At the r2SCANh level, Sr<sub>6</sub>YGa(BO<sub>3</sub>)<sub>6</sub> (R-3, #148) shows a magnetic moment per atom of 0.00 μB per atom.
According to vdW-DF3-opt2, TlSeS<sub>2</sub> (P1, #1) has an average volume per atom of 27.9 Å³/atom.
According to HSE06, wolframite-type InVO<sub>4</sub> has an enthalpy of formation of -2.02 eV per atom.
At the r²SCAN level, Sr<sub>4</sub>Zr<sub>4</sub>O<sub>11</sub> (Pm, #6) shows a density of 5.32 g/cm³, an energy relative to competing phases of 57 meV/atom and a cohesive energy (E<sub>coh</sub>) of 6.63 eV per atom.